DFT results

* Pt at the Σ5 (310)[001] symmetric tilt grain boundary in bcc Mo, one solute atom per 0.78 nm²: RPBE (remark: the same calculation in r2SCAN missed its lab check) energy change on moving the solute from a substitutional site in bulk Mo to the most stable segregation site -0.87 eV